Crystal & Case & Method & Remark & Result \\
\hline
coherently strained Nb on Al(111) & - & DFT (PBEsol) & the same calculation in r2SCAN+rVV10 missed its lab check on wetting & energy cost per film atom of growing monolayer 1 from strain-free bulk metal (negative when wetting is favoured) 0.68 eV; ΔEf (ML 2) per atom vs. unstrained bulk metal 0.09 eV; ΔEf (ML 3) per atom vs. unstrained bulk metal 0.18 eV; excess surface energy of the monolayer-covered substrate over the bare substrate, bulk-metal reference 1.56 J m⁻²; subsurface burial energy of the first monolayer, per atom (negative if burial is favored) -0.88 eV \\
bare ruthenium(0001) & reaction HfCl4 → HfCl3* + Cl* at a full inhibitor layer of butanethiol (bound by BuSH → C4H9S* + ½ H2; 5.7 per nm²), supercell area 1.57 nm², p_gas = 10 Pa & transition-state theory on optB88-vdW//r2SCAN+rVV10 & not checked against measurements; from a constrained structure, not a true saddle; the inhibitors move aside, over an unknown barrier; the top may be a constrained point on the way into the layer; with estimated vibrations & Arrhenius parameter Ea for the rate constant from the adsorbed state at 250 °C 2.29 eV; log10 of the forward rate constant from the adsorbed state (s⁻¹) at 250 °C -10.0; common logarithm of the rate coefficient for the reverse process (per second) at 250 °C 5.4; log10(r_fwd / s⁻¹) per site at 250 °C, reverse reaction neglected -18.9 \\